ZrNbCo4Sn2 (space group P4/mmm) by r²SCAN+rVV10 -> net moment 0.62 μB per atom
Mg2Cd3S5 (space group Imm2) by r2SCAN -> net moment 0.00 μB per atom
Ti15Mn8Co8Ga (space group F-43m) by r2SCAN -> net moment 0.00 μB per atom
Ti4NiSi (space group P4/mcc) by r2SCAN -> net moment 0.00 μB per atom
Y3WN5 (space group C2/m) by r2SCAN -> net moment 0.00 μB per atom
SrCo2NbN3 (space group P1) by r2SCAN -> net moment 0.28 μB per atom
Cu2MoO6 (space group P42/mnm) by r2SCAN -> net moment 0.00 μB per atom
TiNi2Si2Bi (space group Pmmm) by r2SCAN (remark: the magnetic order is undecided) -> net moment 0.04 μB per atom
Bi2Pd3S6 (space group C2/m) by r²SCAN+rVV10 -> net moment 0.00 μB per atom
BaGe2O4 (space group P-1) by r2SCAN -> net moment 0.00 μB per atom
NiMoCl6 (space group R-3) by r²SCAN+U+rVV10 -> net moment 0.00 μB per atom
CoSnSi2 (space group P-3) by r2SCAN -> net moment 0.00 μB per atom
LiCaNdF6 (space group P3) by r²SCAN0 (remark: 4f moments left out) -> net moment 0.00 μB per atom
NaCu2Mg2CrV4O16 (space group C2/m) by r2SCAN (remark: the magnetic order is undecided) -> net moment 0.04 μB per atom
PbPdSe (space group P213) by r2SCAN -> net moment 0.00 μB per atom
InAlSn (space group Pmma) by r2SCAN -> net moment 0.00 μB per atom
Cu7O4(AsO4)F4 (space group Fdd2) by r2SCAN (remark: the magnetic order is undecided) -> net moment 0.00 μB per atom
GaTiO3 (space group Pca21) by r²SCAN+U -> net moment 0.00 μB per atom
AgBS2 (space group I-42d) by r²SCANh -> net moment 0.00 μB per atom
tantalum nitride (TaN) (space group P-6m2) by PBEsol -> net moment 0.00 μB per atom
AgCuRhTiO4 (space group P21/c) by r²SCAN+U -> net moment 0.00 μB per atom
CuMgOF2 (space group Cc) by r2SCAN -> net moment 0.00 μB per atom
CeMnSe3 (space group Pnma) by r2SCAN (remark: the magnetic order is undecided) -> net moment 1.00 μB per atom
CoRhS3 (space group R-3) by r2SCAN -> net moment 0.00 μB per atom